Simulation summary

CdPb4Se5 (I4/mmm), +2% biaxial strain in the (110) plane / LDA / calculated VBM–CBM gap 0.33 eV
Hg2O8Pd2Pt (C2/m, no. 12) / LAK / atomic volume 13.6 Å^3/atom
wurtzite-stannite Cu2GeHgS4, under 8 GPa / AK13 / calculated smallest valence-to-conduction band gap at the same k-point 1.094 eV; vs experimental value: Cu2GeHgS4 (high-temperature orthorhombic, Pmn21) at ambient pressure: band gap 1.6 eV
Mn2NiGe (P4/mmm) / PET-OMat-S (machine-learned potential) / GH 65.36 GPa / Young's modulus (Voigt–Reuss–Hill average) 166.0 GPa / elastic stiffness coefficient c11 153.8 GPa / elastic stiffness coefficient c12 102.8 GPa / elastic stiffness coefficient c13 88.50 GPa / elastic stiffness coefficient c33 226.0 GPa
h-tungsten trioxide (P6/mmm, no. 191) / HSE / calculated smallest valence-to-conduction band gap at the same k-point 2.506 eV; vs experimental value: WO3 (P21/c): smallest direct gap 3.5 eV (direct optical gap, photoelectrochemical)
CdPb3SSe3 (Imm2, no. 44), [100] axis strained uniaxially by +1% / HSE / calculated smallest valence-to-conduction band gap at the same k-point 1.575 eV / hole effective mass mh* harmonically averaged over directions 0.228 mₑ
BaGa2P2O7 (R32), on the lattice of BaGa2B2O7 / HSE (remark: doubtful: a control may not isolate what it is meant to, or may not be quite as described) / calculated VBM–CBM gap 5.31 eV
CoSiTa (F-43m, no. 216) / r²SCAN+rVV10 / calculated smallest valence-to-conduction band gap at the same k-point 1.876 eV